DFT results

DFT-r2SCAN predicts that LaRh5Sb2 in Immm has an interband imaginary permittivity ε″ at 0.5 eV of 65, an interband imaginary permittivity ε″ at 0.75 eV of 38, an interband imaginary permittivity ε″ at 1 eV of 34, an interband imaginary permittivity ε″ at 1.25 eV of 38, an interband imaginary permittivity ε″ at 1.5 eV of 32 and an interband imaginary permittivity ε″ at 2 eV of 25.
r2SCAN+rVV10 gives In2CaCs3Br9 in #164 an interband imaginary permittivity ε″ at 0.5 eV of 11, an interband imaginary permittivity ε″ at 0.75 eV of 8.4, an interband imaginary permittivity ε″ at 1 eV of 3.8, an interband imaginary permittivity ε″ at 1.25 eV of 1.6, an interband imaginary permittivity ε″ at 1.5 eV of 1.1 and an interband imaginary permittivity ε″ at 2 eV of 0.85.
DFT-r2SCAN predicts that ScAu3Al2 in P63/mmc has an interband imaginary permittivity ε″ at 0.5 eV of 23, an interband imaginary permittivity ε″ at 0.75 eV of 44, an interband imaginary permittivity ε″ at 1 eV of 53, an interband imaginary permittivity ε″ at 1.25 eV of 46, an interband imaginary permittivity ε″ at 1.5 eV of 31 and an interband imaginary permittivity ε″ at 2 eV of 20.
DFT-r2SCAN predicts that Rh2YCa in #225 has an interband imaginary permittivity ε″ at 0.5 eV of 28, an interband imaginary permittivity ε″ at 0.75 eV of 30, an interband imaginary permittivity ε″ at 1 eV of 35, an interband imaginary permittivity ε″ at 1.25 eV of 21, an interband imaginary permittivity ε″ at 1.5 eV of 13 and an interband imaginary permittivity ε″ at 2 eV of 8.7.
DFT-r2SCAN predicts that PbZnCa in #186 has an interband imaginary permittivity ε″ at 3 eV of 15 and an interband imaginary permittivity ε″ at 5 eV of 5.1.
DFT-r2SCAN gives Al2Pt3 in #139 an interband imaginary permittivity ε″ at 3 eV of 9.1 and an interband imaginary permittivity ε″ at 5 eV of 6.6.
DFT-r2SCAN gives VMn2CoIr2Ga2 in P-4m2 an interband imaginary permittivity ε″ at 0.5 eV of 48, an interband imaginary permittivity ε″ at 0.75 eV of 38, an interband imaginary permittivity ε″ at 1 eV of 23, an interband imaginary permittivity ε″ at 1.25 eV of 21, an interband imaginary permittivity ε″ at 1.5 eV of 19 and an interband imaginary permittivity ε″ at 2 eV of 19.
DFT-r2SCAN predicts that AuNi4Yb in #216 has an interband imaginary permittivity ε″ at 3 eV of 8.4 and an interband imaginary permittivity ε″ at 5 eV of 6.0.
DFT-r2SCAN predicts that Sn3Pt4SrBa2 in #115 has an interband imaginary permittivity ε″ at 3 eV of 9.4 and an interband imaginary permittivity ε″ at 5 eV of 6.1.
DFT-r2SCAN predicts that Zn2MgCuS4 in #121 has an interband imaginary permittivity ε″ at 3 eV of 0.74 and an interband imaginary permittivity ε″ at 5 eV of 3.1.
DFT-r2SCAN gives AuNi3La2As4 in #115 an interband imaginary permittivity ε″ at 3 eV of 13 and an interband imaginary permittivity ε″ at 5 eV of 8.8.
r2SCAN+rVV10 gives SrMo6Te8 in R-3 an interband imaginary permittivity ε″ at 0.5 eV of 12, an interband imaginary permittivity ε″ at 0.75 eV of 8.9, an interband imaginary permittivity ε″ at 1 eV of 8.4, an interband imaginary permittivity ε″ at 1.25 eV of 4.9, an interband imaginary permittivity ε″ at 1.5 eV of 5.7 and an interband imaginary permittivity ε″ at 2 eV of 9.2.
r2SCAN+rVV10 predicts that ZrTe2 in #186 has an interband imaginary permittivity ε″ at 0.5 eV of 0.07, an interband imaginary permittivity ε″ at 0.75 eV of 3.9, an interband imaginary permittivity ε″ at 1 eV of 13, an interband imaginary permittivity ε″ at 1.25 eV of 26, an interband imaginary permittivity ε″ at 1.5 eV of 26 and an interband imaginary permittivity ε″ at 2 eV of 7.0.
DFT-r2SCAN gives SnNb in #198 an interband imaginary permittivity ε″ at 3 eV of 16 and an interband imaginary permittivity ε″ at 5 eV of 14.
DFT-r2SCAN gives SnAuSc4N2 in #187 an interband imaginary permittivity ε″ at 3 eV of 8.0 and an interband imaginary permittivity ε″ at 5 eV of 8.4.
DFT-r2SCAN gives RhCa2Si3 in #69 an interband imaginary permittivity ε″ at 3 eV of 10 and an interband imaginary permittivity ε″ at 5 eV of 5.4.
DFT-r2SCAN gives Al2CuNi9 in #123 an interband imaginary permittivity ε″ at 0.5 eV of 63, an interband imaginary permittivity ε″ at 0.75 eV of 67, an interband imaginary permittivity ε″ at 1 eV of 66, an interband imaginary permittivity ε″ at 1.25 eV of 40, an interband imaginary permittivity ε″ at 1.5 eV of 28 and an interband imaginary permittivity ε″ at 2 eV of 20.
DFT-r2SCAN gives HfPd2 in I4/mmm an interband imaginary permittivity ε″ at 3 eV of 13 and an interband imaginary permittivity ε″ at 5 eV of 14.
DFT-r2SCAN gives Al2PtZr in #62 an interband imaginary permittivity ε″ at 3 eV of 17 and an interband imaginary permittivity ε″ at 5 eV of 11.
DFT-r2SCAN predicts that IrTiGe in #190 has an interband imaginary permittivity ε″ at 0.5 eV of 21, an interband imaginary permittivity ε″ at 0.75 eV of 29, an interband imaginary permittivity ε″ at 1 eV of 27, an interband imaginary permittivity ε″ at 1.25 eV of 23, an interband imaginary permittivity ε″ at 1.5 eV of 24 and an interband imaginary permittivity ε″ at 2 eV of 28.
DFT-r2SCAN predicts that Ru4ThY3 in #166 has an interband imaginary permittivity ε″ at 0.5 eV of 72, an interband imaginary permittivity ε″ at 0.75 eV of 72, an interband imaginary permittivity ε″ at 1 eV of 39, an interband imaginary permittivity ε″ at 1.25 eV of 26, an interband imaginary permittivity ε″ at 1.5 eV of 18 and an interband imaginary permittivity ε″ at 2 eV of 15.
DFT-r2SCAN gives Pt5Pd4Ge4 in #87 an interband imaginary permittivity ε″ at 3 eV of 12 and an interband imaginary permittivity ε″ at 5 eV of 8.7.
DFT-r2SCAN gives W2Ru5Ir in Amm2 an interband imaginary permittivity ε″ at 3 eV of 41 and an interband imaginary permittivity ε″ at 5 eV of 13.
DFT-r2SCAN gives In2Sc6CO in #225 an interband imaginary permittivity ε″ at 0.5 eV of 0.23, an interband imaginary permittivity ε″ at 0.75 eV of 0.87, an interband imaginary permittivity ε″ at 1 eV of 7.8, an interband imaginary permittivity ε″ at 1.25 eV of 16, an interband imaginary permittivity ε″ at 1.5 eV of 19 and an interband imaginary permittivity ε″ at 2 eV of 20.